DFT results

Crystal	System	Theory	Remark	Initial-state oxygen 1s core-electron binding energy minus its mean value in the film without defects [eV]	O 1s binding energy shift in the initial-state approximation, relative to the same atom without the defect [eV]
amorphous InGaZnO_x (In/Ga/Zn molar ratio 2/1/1)	O atom (bonded to 2 In and 1 Zn; to 2 In and 1 Ga without the defect; 2.14 Å from the defect) at an O vacancy (charge +2; the missing O was bonded to 2 In and 2 Zn; nearest metals Zn at 1.8 Å, Zn at 2.1 Å, In at 2.3 Å, In at 2.7 Å and Ga at 3.3 Å)	r2SCAN	not checked against measurements; a learned potential made the glass; includes a lasting rearrangement of the glass; without the cell's charged background, about 0.2 eV higher per unit of positive charge; with the core hole its sign may differ	-0.20	0.07